{"formula": "wurtzite SiC", "case": "wurtzite-type initial configuration", "xc": "DFT-PBEsol", "total-energy difference E − E_P3m1 [meV atom⁻¹]": -531.3}
{"formula": "ordered CdSe₀.₅Te₀.₅", "sg": "P4̄m2", "xc": "DFT-r2SCAN", "total-energy difference E − E_P3m1 [meV atom⁻¹]": -5.97}
{"formula": "SiGe", "sg": "P63/mmc", "xc": "PW91", "remark": "doubtful: it includes the strain energy of another functional's geometry", "total-energy difference E − E_P3m1 [meV atom⁻¹]": 349.9}